DFT results

Ca3AsCl3 [Pm-3m]
functional: r2SCAN+rVV10
number of electrons in occupied 4s states per As atom: 1.7
band center ε_4s − E_VBM of occupied As states: -9.16 eV
number of electrons in occupied 4p states per As atom: 5.1
band center ε_4p − E_VBM of occupied As states: -0.93 eV
number of electrons in occupied 3p states per Cl atom: 5.8
band center ε_3p − E_VBM of occupied Cl states: -4.30 eV

DyCu4Au [F-43m]
functional: DFT-r2SCAN
elastic tensor component C11: 199 GPa
elastic tensor component C12: 102 GPa
elastic tensor component C44: 42.4 GPa

La2ZrPt3Ge4 [P-4m2]
functional: DFT-r2SCAN
average interband contribution to Im(ε) in the 800–2500 nm range: 25

HfP₄ScZr₂ [P2/m]
functional: DFT-r2SCAN
elastic tensor component C11: 238 GPa
elastic tensor component C12: 68.2 GPa
elastic tensor component C13: 96.5 GPa
elastic tensor component C22: 237 GPa
elastic tensor component C23: 96.4 GPa
elastic tensor component C33: 208 GPa

Ca(ClO4)2·4H2O [P-1]
functional: r2SCAN+rVV10
effective mass of holes at 7° to the b-axis: 12 m₀

MgAgAu2 [I-4m2]
functional: DFT-r2SCAN
avg. Bader charge (Mg): 1.63 e
avg. Bader charge (Ag): -0.12 e
avg. Bader charge (Au): -0.75 e

Mn₅O₁₂Sn [C2/m]
functional: r2SCAN+U+rVV10
elastic tensor component C44: 14.6 GPa
elastic tensor component C55: 14.7 GPa
elastic tensor component C66: 144 GPa
elastic tensor component C15: 6.1 GPa
elastic tensor component C25: -6.1 GPa
elastic tensor component C35: 0.0 GPa

C12H9ClN2O2Ru [P-1]
functional: r2SCAN+rVV10
calculated smallest direct band-gap energy E_g,dir: 2.60 eV

AgAl₃F₁₂K₂ [R-3m]
functional: DFT-HSE06
calculated smallest direct band-gap energy E_g,dir: 5.73 eV
bandgap calculated with spin–orbit coupling (SOC): 5.59 eV
calculated minimum vertical band gap in the presence of SOC: 5.61 eV

GaPdV₂ [P4/mmm]
functional: DFT-r2SCAN
formation energy: -0.36 eV atom⁻¹

BaIr4Ge6 [Fmm2]
functional: DFT-r2SCAN
formation energy: -0.41 eV atom⁻¹

CeI₄Pu [Imma]
functional: r2SCAN+U
magnetisation μ_0M: 0.36 T
P(E_F): 100 %

beta-B₂CaH₈ [P4₂/m]
functional: DFT-r2SCAN
formation energy: -0.40 eV atom⁻¹

inverse spinel In₂NiS₄ [Imma]
functional: DFT-r2SCAN
shear modulus μ: 33.0 GPa
tensile modulus: 87.2 GPa
Poisson's ratio: 0.32
calculated density: 4.72 g cm⁻³
bulk modulus of elasticity: 81.6 GPa
universal anisotropy index A^U: 1.1
expt.: In2NiS4 (spinel, Fd-3m): density 4.794 g/cm³ (X-ray density)

FeKNiO₈P₂ [P2₁/c]
functional: r2SCAN+U
V_zz(K): -0.90 ×10²¹ V/m²
K quadrupolar asymmetry parameter η_Q: 0.75
magnitude of C_Q(K): 1.31 MHz
highest pure quadrupole resonance frequency of potassium: 0.712 MHz
V_zz(Ni): -3.67 ×10²¹ V/m²
Ni quadrupolar asymmetry parameter η_Q: 0.79

GeHf₃O₈ [I-42m]
functional: DFT-r2SCAN
V_zz(Ge): 5.27 ×10²¹ V/m²
Ge quadrupolar asymmetry parameter η_Q: 0.00
magnitude of C_Q(Ge): 25.0 MHz
highest pure quadrupole resonance frequency of germanium: 4.16 MHz

Nb6MoPt [Pm-3]
functional: DFT-r2SCAN
interband imaginary permittivity ε″ at 0.5 eV: 103
interband imaginary permittivity ε″ at 0.75 eV: 76
interband imaginary permittivity ε″ at 1 eV: 71
interband imaginary permittivity ε″ at 1.25 eV: 60
interband imaginary permittivity ε″ at 1.5 eV: 42
interband imaginary permittivity ε″ at 2 eV: 34

GaNaO₅W [C2/c]
functional: DFT-r2SCAN
average Bader volume of Na: 9.0 Å3
average Bader volume of Ga: 8.8 Å3
average Bader volume of W: 8.5 Å3
average Bader volume of O: 15.2 Å3

C₂₂H₂₈Cl₆O₂Sn₂ [P-1]
functional: r2SCAN+rVV10
calculated band gap: 2.97 eV

CaCl₃H₄N [Pmc2₁]
functional: DFT-r2SCAN
energy above hull (E_hull): 0.0 meV per atom
E_coh: 3.60 eV atom⁻¹
calculated density: 1.84 g cm⁻³

CaSe₂ [Pa-3]
functional: r2SCAN+rVV10
band-gap shift per unit pressure: 8.2 meV/GPa
calculated change in band gap per unit volumetric strain: -0.36 eV
calculated direct-gap volume deformation potential a_V: -0.38 eV
bulk modulus of elasticity: 43.5 GPa

CaGe₂LaNi₄ [P-6m2]
functional: DFT-r2SCAN
interband imaginary permittivity ε″ at 3 eV: 8.4
interband imaginary permittivity ε″ at 5 eV: 6.4

F₂NaO₂V [P2₁]
functional: GW (G₀W₀@r2SCAN)
calculated band gap: 4.56 eV

AgCaLaZn [F-43m]
functional: DFT-r2SCAN
number of electrons in occupied 5d states per La atom: 3.0
normalized first moment of the occupied La 5d projected density of states about E_F: -1.48 eV
number of electrons in occupied 4f states per La atom: 0.1
normalized first moment of the occupied La 4f projected density of states about E_F: -1.26 eV
number of electrons in occupied 4d states per Ag atom: 9.8
normalized first moment of the occupied Ag 4d projected density of states about E_F: -4.94 eV

CsBi(SO4)2 [R-3]
functional: r2SCAN shifted to the HSE06 gap + spin-orbit coupling
static index of refraction (electronic only): 1.73
high-frequency dielectric constant: 2.98
589 nm refractive index: 1.76
Δn(λ → ∞): 0.013
birefringence at 589 nm: 0.015
V-number: 30

MoPdPt₄ [C2/m]
functional: DFT-r2SCAN
unscreened Drude plasma frequency ħω_p: 4.52 eV
lowest unscreened intraband plasma energy over electric-field directions: 3.96 eV
LSPR quality factor −ε′/ε″ (λ = 633 nm): 0.17
percentage of solar radiation absorbed by an opaque slab: 29 %
T_lum (film thickness 10 nm): 9 %
width of the energy range where the principal components of Re ε differ in sign: 0.00 eV

C₃ZnZr₄ [P6₃/mmc]
functional: DFT-r2SCAN
intraband plasma frequency: 3.03 eV
Fermi-surface rms average of v_F: 4.25 ×10⁵ m/s
figure of merit ρ_0λ: 24.6 ×10⁻¹⁶ Ω m²
smallest principal plasma frequency: 1.92 eV
ω_p,max: 3.45 eV
resistivity × MFP along the best axis: 19.8 ×10⁻¹⁶ Ω m²

C₁₄H₁₄CuN₄O₆ [P-1]
functional: r2SCAN+rVV10
electron DOS effective mass: 7.5 m₀
N_C (300 K): 5.2e+20 per cm³
energy separation to the next conduction band of the same spin: 0.05 eV
energy of the opposite-spin conduction band minimum above the CBM: 0.08 eV
hole eff. mass: 5.4 m₀
hole density-of-states effective mass: 6.6 m₀

Y2PtCuGa4 [Amm2]
functional: DFT-r2SCAN
interband imaginary permittivity ε″ at 0.5 eV: 35
interband imaginary permittivity ε″ at 0.75 eV: 26
interband imaginary permittivity ε″ at 1 eV: 27
interband imaginary permittivity ε″ at 1.25 eV: 34
interband imaginary permittivity ε″ at 1.5 eV: 27
interband imaginary permittivity ε″ at 2 eV: 23

CoNOZn [P4/nmm]
functional: DFT-r2SCAN
average spin moment per Co atom including induced moments: 4 Bohr magnetons

GaLa₃O [Pm-3m]
functional: r2SCAN+rVV10
intraband plasma frequency: 4.00 eV
Fermi-surface rms average of v_F: 5.44 ×10⁵ m/s
figure of merit ρ_0λ: 17.0 ×10⁻¹⁶ Ω m²

C₅Ta₂Ti₄ [C2/m]
functional: DFT-r2SCAN
avg. Bader charge (Ti): 1.62 e
avg. Bader charge (Ta): 1.70 e
avg. Bader charge (C): -1.98 e